Computed values

IrRhCeGe₂ [P4/nmm, tetragonal]
functional: r2SCAN
average Bader volume per Ce atom: 19.7 Å3
average Bader volume per Rh atom: 19.3 Å3
average Bader volume per Ir atom: 22.5 Å3
average Bader volume per Ge atom: 14.9 Å3

Ag₄SF₂ [P2₁/m, monoclinic]
functional: r2SCAN
average Bader volume per Ag atom: 18.9 Å3
average Bader volume per S atom: 21.0 Å3
average Bader volume per F atom: 12.6 Å3

nitronium nitrate (N₂O₅)
functional: r2SCAN+rVV10
average Bader volume per N atom: 5.7 Å3
average Bader volume per O atom: 13.5 Å3

MgAs2Se4 [R-3m]
functional: r2SCAN+rVV10
average Bader volume per Mg atom: 6.0 Å3
average Bader volume per As atom: 17.5 Å3
average Bader volume per Se atom: 29.2 Å3

TcPaH₅ [Immm, orthorhombic]
functional: r2SCAN
average Bader volume per Pa atom: 18.1 Å3
average Bader volume per Tc atom: 15.5 Å3
average Bader volume per H atom: 5.0 Å3

C₃H₃Br₂Cu₂N₃ [P6₃mc, hexagonal]
functional: r2SCAN+rVV10
average Bader volume per Cu atom: 14.2 Å3
average Bader volume per C atom: 7.7 Å3
average Bader volume per N atom: 13.3 Å3
average Bader volume per H atom: 5.6 Å3
average Bader volume per Br atom: 34.5 Å3

Ga₅PtV₆ [Immm, orthorhombic]
functional: r2SCAN
average Bader volume per V atom: 11.6 Å3
average Bader volume per Pt atom: 21.5 Å3
average Bader volume per Ga atom: 16.0 Å3

La₃Ge₂Si₂ [C2/m, monoclinic]
functional: r2SCAN
average Bader volume per La atom: 23.9 Å3
average Bader volume per Ge atom: 30.0 Å3
average Bader volume per Si atom: 21.8 Å3